formula & system & theory & remark & binding energy of occupied level 7, counted from the highest, with levels of like energy grouped [eV] & binding energy of occupied level 8, counted from the highest, with levels of like energy grouped [eV] & binding energy of occupied level 9, counted from the highest, with levels of like energy grouped [eV] & binding energy of occupied level 10, counted from the highest, with levels of like energy grouped [eV] & binding energy of occupied level 11, counted from the highest, with levels of like energy grouped [eV] & binding energy of occupied level 12, counted from the highest, with levels of like energy grouped [eV] \\
\hline
gaseous IrClBr3 & name: tribromochloroiridium & G0W0@ωB97X-D3(BJ)//ωB97X-D3(BJ) & not checked against measurements; a ground state's spin is unsure & 12.1 & 12.2 & 12.5 & 13.2 & 13.6 & 13.7 \\
gaseous RuEt(CO) & name: carbonyl(ethyl)ruthenium & G0W0@ωB97X-D3(BJ)//ωB97X-D3(BJ) & not checked against measurements & 9.6 & 9.8 & 13.0 & 13.6 & 14.3 & 14.6 \\